Simulation summary

Li2Cu2SeTe (P4mm), Bi substituting for Te, 1 in 4 / revTPSS (remark: doubtful: it includes the strain energy of another functional's geometry) / substitution energy 1.3 eV
In2Al2AsSb3 (Pm), Te substituting for As (site 1 of 2), 1 in 4 / r²SCAN+D3(BJ) (remark: doubtful) / substitution energy 0.8 eV
Sn$_{2}$Si$_{5}$Ge$_{7}$ (Cm, no. 8), gallium replacing silicon (site 3 of 5), site fraction 1/15 / vdW-DF-cx (remark: doubtful: it includes the strain energy of another functional's geometry) / substitution energy -0.4 eV
3R-CuAlO$_{2}$, magnesium replacing aluminum, +0.8% biaxial strain in the (0001) plane, 1/7 doping / PBEsol / substitution energy 1.8 eV
WSSe (P-3m1), N substituting for S, under +1.5% of biaxial strain in the (0001) plane (on the ordered crystal's own axes), 1 in 8 / PBE+D3(BJ) / substitution energy 1.8 eV
NbSSe (P-3m1, no. 164), iron replacing niobium, site fraction 1/8 / SevenNet-0 (machine-learned potential) (remark: doubtful: it includes the strain energy of another functional's geometry) / substitution energy 2.2 eV
tausonite (SrTiO$_{3}$), lead replacing strontium, site fraction 1/7 / MACE-MPA-0 (machine-learned potential) / substitution energy 4.2 eV
willemite-II Si3N4 (I-43d), O substituting for N, 1 in 16 / PBE (remark: doubtful) / substitution energy 0.8 eV
WMoSe2Te2 (P-6m2), S substituting for Te, 1 in 8 / PBEsol (remark: doubtful: it includes the strain energy of another functional's geometry) / substitution energy -1.2 eV
ordered Hf$_{0.5}$Zr$_{0.5}$S$_{1.5}$Se$_{0.5}$ (P3m1, no. 156), antimony replacing selenium (next to 3 Hf), site fraction 1/6 / PBE+D3(BJ) / substitution energy 2.6 eV
fluorite ThO$_{2}$, nitrogen replacing oxygen, site fraction 1/16 / r²SCAN / substitution energy 6.1 eV
HfZrSe3S3 (Pm), As substituting for S (site 3 of 3), 1 in 12 / MACE-MPA-0+D3(BJ) (machine-learned potential) / substitution energy 1.9 eV